Computed values

At the DFT-r2SCAN level, Ta2MoCo9 (space group P-3m1, No. 164) shows a volume per atom of 12 A^3/atom.

According to DFT-PBEsol, the (11-20) surface plane of SrAl (space group R-3m, No. 166) (thickness t = 8.9 Å) has a calculated E_gap of 0.0 eV.

At the r²SCAN+SOC level, Cs2Rh2Se3S (space group Cm, No. 8) shows a calculated E_gap of 1.1 eV.

At the M08-SO level, TaSe2H (space group R3m) shows a calculated max. energy gap near E_F of 4.370 eV and a calculated gap between the highest occupied and lowest unoccupied levels of 4.370 eV.

According to TPSS, La at the Ti position (La_Ti) in L12 TiIr3 (space group Pm-3m, No. 221) (site fraction 1/8) (remark: doubtful: it includes the strain energy of another functional's geometry) has an energy of substitution of 3.2 eV.

According to r²SCAN+D3(BJ), a neutral In monovacancy (V_In) (site 1 of 3) in In3NAsSb (space group Cm, No. 8) (pure-element reservoirs, 36-atom supercell) has a formation energy E_f of 1.5 eV.

According to DFT-r2SCAN, Cd at the Tl position (Cd_Tl) in Tl2TcF6 (space group P-3m1, No. 164) (site fraction 1/6) (remark: doubtful: the result may have an error that comes from the set-up or the analysis) has a ⟨d⟩ from the doped site to its 12 NNs of 2.790 Å.

According to r²SCAN+rVV10, the (1 0 0) surface plane of GdFeO3-type bismuth manganite (thickness t = 11.2 Å) has an ionization energy of 5.1 eV.